Computed values

crystal & case & theory & remark & N 1s core-level shift with respect to N bound to 2 H and C in gaseous aniline [eV] \\
\hline
hydroxylated α-cristobalite SiO$_2$(101) (single silanols, 4.9 OH/nm²) & N atom (in a molecule with no bond to the surface; bonded to 2 H and C; accepting an H bond from O, donating an H bond to O) of intact adsorbed aniline, adsorbed at an areal density of 0.61/nm² & HSE06 ΔSCF on r2SCAN+rVV10 geometries & not checked against measurements & 0.02 \\